At the GGA-PBEsol level, a (0001) slab of magnesium orthovanadate in R-3m, rhombohedral (9.1 Å film) shows an E_surf of 1.55 J/m^2.
According to HISS, a (010) slab of WMoGeSi3 in Cmcm, orthorhombic (11.9 Å film) (remark: doubtful: it includes the strain energy of another functional's geometry) has an E_surf of 2.59 J/m^2.
At the HSE level, the (100) surface of Eu2CN2Cl2 in C2/m (9.4 Å film) (remark: doubtful: it includes the strain energy of another functional's geometry) shows an E_surf of 0.72 J/m^2.
According to PET-OMat-S (machine-learned potential), the (100) surface of ZrNi2Si2 in P4/nmm (5.7 Å film) has an E_surf of 1.90 J/m^2.
At the SevenNet-l3i5+D3(BJ) (machine-learned potential) level, the (001) surface of LaSeO3F in P21/m (6.7 Å film) shows an E_surf of 0.46 J/m^2.
According to rVV10, a (001) slab of Pt-Ni compound Pt2Ni in I4/mmm, tetragonal (22.0 Å film) has an E_surf of 1.93 J/m^2.
At the OFR2 level, a (100) slab of strontium silver gallium germanide SrAg2GaGe in I4mm, tetragonal (9.0 Å film) (remark: doubtful: it includes the strain energy of another functional's geometry) shows an E_surf of 0.95 J/m^2.
At the r²SCAN level, a (010) slab of Pd-Cu-Zn compound Pd3CuZn in Cmcm, orthorhombic (8.3 Å film) shows an E_surf of 1.67 J/m^2.
At the HSE level, the (10-10) surface of Sc3Pd2Al3Si in P-62m (18.4 Å film) (remark: doubtful: it includes the strain energy of another functional's geometry) shows an E_surf of 1.59 J/m^2.
According to SOGGA, a (001) slab of Y-Rh-Ni compound Y4RhNi in C2/c, monoclinic (5.0 Å film) (remark: doubtful: it includes the strain energy of another functional's geometry) has an E_surf of 1.11 J/m^2.
At the GGA-PBEsol level, a (11-20) slab of La2Pt2SbP in P3m1, trigonal (4.4 Å film) shows an E_surf of 1.02 J/m^2.
At the HISS level, the (100) surface of Au8Al in C2/m (17.6 Å film) (remark: doubtful: it includes the strain energy of another functional's geometry) shows an E_surf of 1.07 J/m^2.
At the GGA-PBEsol level, a (101) slab of Hf-Mo-Pd compound Hf4MoPd in P4/mmm, tetragonal (9.4 Å film) shows an E_surf of 2.30 J/m^2.
At the r²SCAN level, a (100) slab of Mo-Co-Ni compound Mo2CoNi in I4/mmm, tetragonal (3.7 Å film) shows an E_surf of 2.79 J/m^2.
According to HISS, the (001) surface of FeCo2 in C2/m (4.0 Å film) (remark: doubtful: it includes the strain energy of another functional's geometry) has an E_surf of 2.27 J/m^2.
According to GGA-PBEsol, a (010) slab of In-Ga-Bi compound In6Ga2Bi in C2/m, monoclinic (9.4 Å film) has an E_surf of 0.46 J/m^2.